DFT results

Calculations on an O atom (bonded to 1 In, 1 Ga and 1 Zn; 3.98 Å from the defect) at interstitial H (charge +1; as a hydroxyl; nearest metals Ga at 2.3 Å, Zn at 2.6 Å, In at 2.6 Å, Zn at 3.1 Å and Zn at 3.4 Å) in low-density amorphous InGaZnO4 (5.24 g/cm³) with r²SCAN (remark: such values missed their lab check; a learned potential made the glass) yield a ¹⁷O C_Q of 4.11 MHz and an electric-field-gradient (EFG) asymmetry η of 0.80.